First-principles data

* orthorhombic Pd3ZnO6 (Cmmm), -1% strain applied along the [010] axis: hybrid DFT (HSE06) distance from O to its farthest first-shell neighbor 2.157 Å, strain averaged over the two transverse directions 0.318 %
* CsZnBiBr6 (P-31c): PET-MAD-S 1.6 (machine-learned potential) V/N 40 Å³/atom
* monoclinic C4N4O4Ge (P2_1/c), using the C4N4O4Si cell parameters: B3LYP calculated electronic band gap 7.0 eV
* cubic CoAl2 (Fm-3m): SCAN+rVV10 DOS near EF (about ±0.2 eV) 0.581 states/eV per atom, average Fermi velocity 6.042 10⁵ m/s
* cubic La2Au6In (Fm-3m): MS2 (remark: doubtful) DOS near EF (about ±0.2 eV) 0.588 states/eV per atom
* monoclinic Al3SiCP2N (Pm), 46% unlike-species pairs, Pm ordering: hybrid DFT (HSE06) cell parameter a 5.515 Å, cell parameter along the b axis 3.380 Å, unit cell dimension c 6.211 Å, ρ 2.825 g/cm3, nearest-neighbor distance averaged over all atoms 2.015 Å
* tetragonal Nb2Co2SiGe (P-4m2), -1.2% strain applied along the [001] axis: DD-r2SCANH calculated electronic band gap 1.3 eV
* tetragonal Y2SiCrO8 (I-4), using the Y2SiMoO8 cell parameters: mBJ electron effective mass 4.69 m₀